V2O3F (Cmcm, no. 63); Boltzmann equation in the hybrid HSE06; share of the lattice thermal conductivity that is tunnelling between modes in HSE06 at 300 K: 3.54 %; mean width of the phonons, as a share of their frequency, in HSE06 at 300 K: 1.0 %
MgInF5 (C2/c); Boltzmann equation in the hybrid HSE06; share of the lattice thermal conductivity that is tunnelling between modes in HSE06 at 300 K: 21.52 %; ratio of the best direction's lattice thermal conductivity to the worst's at 300 K by the Boltzmann equation in HSE06: 2.04; lattice thermal conductivity in its worst direction at 300 K by the Boltzmann equation in HSE06: 2.04 W/(m K); mean width of the phonons, as a share of their frequency, in HSE06 at 300 K: 5.1 %; mean lattice thermal conductivity at 300 K by the Boltzmann equation in HSE06: 2.88 W/(m K)
Mn5O8 (C2/m); Boltzmann equation in the hybrid HSE06; share of the lattice thermal conductivity that is tunnelling between modes in HSE06 at 300 K: 2.53 %; mean width of the phonons, as a share of their frequency, in HSE06 at 300 K: 1.1 %
La2MgGeO6 (R-3); Boltzmann equation in the hybrid HSE06; share of the lattice thermal conductivity that is tunnelling between modes in HSE06 at 300 K: 16.46 %; ratio of the best direction's lattice thermal conductivity to the worst's at 300 K by the Boltzmann equation in HSE06: 1.38; lattice thermal conductivity in its worst direction at 300 K by the Boltzmann equation in HSE06: 2.16 W/(m K); mean width of the phonons, as a share of their frequency, in HSE06 at 300 K: 3.4 %; mean lattice thermal conductivity at 300 K by the Boltzmann equation in HSE06: 2.44 W/(m K)